Computed values

According to HSE06, Ti substituting for W (TiW) in 2H-WS2 (remark: less sure for a partly filled d or f shell; this method missed its lab check) has a transition level above valence band (0/-1) of 0.24 eV, a transition level below conduction band (0/-1) of 1.35 eV, a transition level above valence band (-1/-2) of 0.81 eV and a transition level below conduction band (-1/-2) of 0.78 eV.
At the a collision-limit estimate on PBE0-D3(BJ) level, the gas-phase reaction SiCl3(SH) → SiCl3 + SH (remark: not checked against measurements) shows a log10 of an upper bound on the high-pressure rate constant in s⁻¹ (200 °C) of -22.4, a log10 of an upper bound on the high-pressure rate constant in s⁻¹ (300 °C) of -15.4 and a log10 of an upper bound on the high-pressure rate constant in s⁻¹ (400 °C) of -10.5.
At the r²SCAN level, an In atom (bonded to 5 O; 2.95 Å from the defect) at interstitial H (charge -1; as a hydroxyl; nearest metals Ga at 2.4 Å, Ga at 2.4 Å, Ga at 2.5 Å, In at 2.7 Å and In at 2.9 Å) in amorphous In-Ga-Zn oxide (In:Ga:Zn = 1:4:1) (remark: not checked against measurements; a learned potential made the glass; metals trap two of the electrons, and in HSE06 such forms are almost never as stable as charge +1; includes a lasting rearrangement of the glass; without the cell's charged background, about 0.2 eV higher per unit of positive charge; with the core hole its sign may differ) shows an initial-state In 1s binding-energy shift (relative to its element's mean in the defect-free film) of -0.10 eV and an initial-state In 1s binding-energy shift (relative to the same atom without the defect) of -0.45 eV.
According to rev-vdW-DF2//r²SCAN+rVV10, SiH2(NMe2)2 adsorbed on hydroxylated α-Al2O3(0001), with 15.3 bridging OH per nm² (molecularly adsorbed at 0.73 per nm²) (remark: not checked against measurements) has an adsorption energy (negative if bound) of -0.61 eV.
At the transition-state theory on HSE06-D3(BJ)//r²SCAN+rVV10 level, the reaction CH3* + H* → CH2* + H2(g) (elimination from an adsorbed fragment; the group's H leaves with the other site's H, and its C atom bonds to that site) at two neighbouring top atoms (Si-CH3 and Si-H) on 4H-SiC(0001) (rest of the surface covered with H) (simulation box cross-sectional area: 0.98 nm2) (remark: not checked against measurements) shows a log10 of the rate constant of crossing the barrier in s⁻¹ (1100 °C) of -0.6, a log10 of the rate constant of crossing the barrier in s⁻¹ (1350 °C) of 1.5 and a log10 of the rate constant of crossing the barrier in s⁻¹ (1600 °C) of 3.1.
According to LDA on r²SCAN+rVV10 geometries, a wurtzite ZnO(0001) film sandwiched between Ta-terminated TaN(111) electrodes under short-circuit conditions (thickness 8 cation planes, NaCl-type TaN strained to the film, monodomain) (remark: not checked against measurements; an interface reacted; sensitive to the k-mesh; carriers spilled into the film in r2SCAN+rVV10, so barriers and fields reflect a pinned band edge, not the interface) has an out-of-plane electric field in the film (negative if it opposes the polarization) of 0.1 MV/cm.
At the HSE06 ΔSCF on r²SCAN+rVV10 geometries level, a surface N atom (bonded to 2 Si, and to F of the adsorbate; accepting an H bond from O; 1.4 Å below the adsorbate-free surface's top heavy atom) beside reacted F2 (split into HF (with H from the slab, with no bond to the surface) and F (on N)) on β-Si3N4 (0001) facet functionalized with OH at 6.0/nm² and NH at 6.0/nm² (areal coverage of 0.67 per square nanometer) (remark: its lab check passed, but had no case like this; the surface is metastable, as it has a lower form; other products may be lower; less sure, as electrons probably drifted into a level that the hole pulls down) shows a core-level N 1s binding energy (from the vacuum level of the adsorbate-free surface, calibrated to one measured line) of 405.58 eV and a core-level N 1s binding-energy shift (relative to the substrate's own line) of 2.68 eV.
According to scalar-relativistic r²SCAN, an isolated pair of neutral O and V atoms (lowest electronic state found, the interaction energy over the bare nuclei's repulsion) (remark: not checked against measurements; r2SCAN's free V atom has a configuration that isn't the lowest in CCSD(T)) has a screening function (1.3 Å apart) of -0.00174 and a screening function (1.4 Å apart) of -0.00297.
According to DD-RSH-CAM, the Ru interstitial (Ru_{i}) in sphalerite ZnTe (remark: a lower state may be missing; this method missed its lab check on levels) has a zero phonon line (electron capture at charge +1) of 1.69 eV, a relaxation energy (electron capture at charge +1) of 0.23 eV, a mean phonon energy (electron capture at charge +1) of 20 meV, a lower bound on the Huang Rhys factor (electron capture at charge +1) of 11.2, a classical barrier to nonradiative capture (electron capture at charge +1) of 2.33 eV and an emission peak if radiative (electron capture at charge +1) of 1.46 eV.
At the optB88-vdW//rev-vdW-DF2 level, the reaction Al(CH3)2Cl* → Al(CH3)2* + Cl* on Ni(111) (remark: this method puts whole depositions too far uphill; a bond is so stretched that an adsorbate may be little more than its pieces; a pose with a barely broken bond is lower) shows a reaction energy (each species adsorbed separately) of -0.19 eV.
At the HSE06-D3(BJ)//r²SCAN+rVV10 level, the etch step (*Si)3Si(CH3) + H2O(g) + H2O(g) → (*Si)2Si(CH3)(OH) + *SiH + H2O(g) (H2O breaking the Si-Si back bond, with a second H2O as the proton's relay) on CH3-passivated Si(111) with one CH3 per outermost Si atom (simulation box with 1.15 nm² in-plane area) (remark: r2SCAN+rVV10 missed its lab check on barriers; a higher saddle may lie on the way; the saddle covers only a later part of the step; the saddle covers only part of the step) shows a reverse barrier (from the adsorbed products) of 2.68 eV.
At the rev-vdW-DF2 with HSE06 band edges level, the W interstitial (W_{i}) in anosovite-type Ta3N5 (chemical potentials referenced to the elemental phases) (remark: a lower state may be missing; an unsure finite-size correction; not checked against measurements) shows a formation energy with Fermi level in mid gap of -0.02 eV and a most stable charge with Fermi level in mid gap of 5 e.
At the PBEsol level, a single Ru adatom on the Mo(110) surface whose outermost layer is one-quarter Cr (remark: the added element's arrangement is assumed) shows a distance to the nearest Cr atom (at its lowest site) of 2.16 Å, a height above the clean surface's outermost atom (at its lowest site) of 1.60 Å, a Bader charge (at its lowest site) of -0.58 e and a magnitude of its Hirshfeld spin moment (at its lowest site) of 0.00 μB.
At the r²SCAN on r²SCAN+rVV10 geometries level, the 180° domain boundary on (11-20) in wurtzite Al0.917Y0.083N ({11-20} inversion domain boundary, 240 sites, one random draw of the alloy disorder) (remark: not checked against measurements) shows a wall energy of 233 mJ/m² and a mean barrier for the wall to move one step, held flat of 273 mJ/m².
At the RPBE level, W (Im-3m) (uniaxial tension along [100] superimposed on a constant hydrostatic pressure of 8 GPa, other stress components relaxed, stress and strain relative to the hydrostatic state) shows a true tensile stress (at 15% tensile strain) of 29.5 GPa, a true tensile stress (at 16.2% tensile strain) of 29.0 GPa and a true tensile stress (at 17.5% tensile strain) of 28.1 GPa.
According to rev-vdW-DF2, an overlayer of N(CH3)2 on Si-terminated HfSi(210) (b < c < a setting) (slab area 1.07 × 10⁻¹⁴ cm² per cell) (remark: not checked against measurements; the surface itself rearranges) has a mean formation energy per adsorbate (6.5 per nm², against CH4(g), NH3(g) and H2(g)) of 1.80 eV.